At the r2SCAN meta-GGA level, the (10-10) facet of Nb2PtGa3 (P6_3/mmc, No. 194) (film 13.4 angstroms in thickness) shows a surface energy per unit area of 1.7 J/m^2.
According to GGA-PBEsol, a Ga_i^× center in Mg6InGa5 (C2/m, No. 12) (24-atom supercell, referenced to the pure elements) has a formation energy of 0.9 eV.
At the HSEsol level, a V_Sc^× center in ScFeSi (P4/nmm, No. 129) (supercell size: 24 atoms) shows a density of electronic states g(E) within roughly 0.4 eV on either side of the Fermi level of 0.402 states/eV per atom.
According to r2SCAN meta-GGA, a V_Se^× center in Nb4GaTe6Se2 (Imm2, No. 44) (26-atom supercell, referenced to the pure elements) has a formation energy of 3.8 eV.
At the GGA-PBEsol level, a Zn_Co center (site 1 of 2) in Fe5Co3B8 (Cm, No. 8) (1 in every 6 substituted) shows a density of electronic states g(E) within roughly 0.4 eV on either side of the Fermi level of 0.702 states/eV per atom, an electron spin polarization in an energy window around EF of -41.65 %, a total spin moment ms of the cell of 7.152 Bohr magnetons and a highest spin magnetic moment among all atomic sites of 1.026 Bohr magnetons.
According to HSE06 hybrid DFT, an I_Cl center in Fr2PtCl6 (Fm-3m, No. 225) (1 in every 24 substituted) (remark: doubtful: it includes the strain energy of another functional's geometry) has an energy of substitution of 0.6 eV.
At the HSE06 hybrid DFT level, a neutral Cs vacancy (17-fold site) in CsSiTe3 (Cc) (40-atom cell) shows a computed largest gap near EF of 1.944 eV and a computed HOMO-LUMO gap of 0.000 eV.
According to r2SCAN meta-GGA, Ag7Zn2Ga2 (Imm2, No. 44) has a cell volume per atom of 17 A^3/atom.
According to HSE06 hybrid DFT, CaRhIn4 (Pmma, No. 51) has a density of electronic states g(E) within roughly 0.4 eV on either side of the Fermi level of 0.222 states/eV per atom.
At the TM level, the (110) facet of CsCl-type BeCu (film 3.8 angstroms in thickness) shows a computed VBM–CBM gap of 0.0 eV.
According to GGA-PBEsol, La2Cr4Si3GeC2 (I4mm, No. 107) has a net magnetic moment μ of 0.1 μ_B/atom.
At the r2SCAN meta-GGA level, a (10-10) film of YZn2Ga (roughly 7 angstroms thick, using the ordered phase's crystallographic axes, outermost yttrium atoms replaced by dysprosium) shows a vacuum work function of 3.0 eV.
At the GGA-PBEsol level, Fe2IrRh6 (C2/m) shows a cell volume per atom of 13 A^3/atom.
According to DFT-LDA, an In_Ge center (next to 3 Ge and 1 Sn) in Sn3Ge2 (Cm, No. 8) (1 in every 12 substituted) (remark: doubtful: it includes the strain energy of another functional's geometry) has an energy of substitution of 0.0 eV.
At the DFT-LDA level, Zn substituting for Ag (6-fold site) in BaAg2Bi2 (P-1) (1 in 12) shows a density of electronic states g(E) within roughly 0.4 eV on either side of the Fermi level of 0.293 states/eV per atom.
At the rMS-RPBEl level, PtVMoSe6 (Cm, No. 8) shows a density of electronic states g(E) within roughly 0.2 eV on either side of the Fermi level of 0.299 states/eV per atom.
At the MACE-MPA-0 (machine-learned potential) level, a S_As center (site 1 of 2) in In4P3As (P3m1, No. 156) (1 in every 6 substituted) shows an energy of substitution of -0.4 eV.
According to LAK, La3CrO (Pm-3m, No. 221) has a net magnetic moment μ of 0.7 μ_B/atom.
At the MACE-MPA-0 (machine-learned potential) level, Zr2GeSiO8 (C2, No. 5) shows a cell volume per atom of 25 A^3/atom.
At the r2SCAN meta-GGA level, a V_Au^× center in La2Pt3AuAl4 (P-4m2, No. 115) (40-atom supercell, referenced to the pure elements) shows a formation energy of 1.2 eV.
According to PBEsol+DMFT, the (110) facet of Ti3SiO (Cmcm, No. 63) (film 6.0 angstroms in thickness) has a largest local d moment surviving at long times in the paramagnet of 0.353 Bohr magnetons, a max. d-shell μ_inst of 1.655 Bohr magnetons and a quasiparticle mass enhancement of 1.281.
According to PET-OMat-S (machine-learned potential), a V_Nb^× center in Cr3Si-type Nb3Sb (32-atom simulation cell, Nb-rich chemical potentials) has a formation energy of 2.0 eV.
According to r2SCAN meta-GGA, Zn4AsP7 (P1, No. 1) has a mh* (harmonic average over directions) of 0.444 m_e, an optical transition energy (median) of 4.720 eV and a ΔE_mix vs. Pna21 ZnP2 and Pna21 ZnAs2 of 11.25 meV/atom.
According to GGA-PBEsol, MgCd4S3Se2 (R3m) has a stiffness matrix element C13 of 39.74 GPa, a stiffness matrix element C33 of 89.72 GPa, a stiffness matrix element C44 of 14.37 GPa, an isotropic Poisson ratio (VRH) of 0.365, an aggregate compressional wave velocity VP of 4.073 km/s and a polycrystalline transverse sound velocity of 1.877 km/s.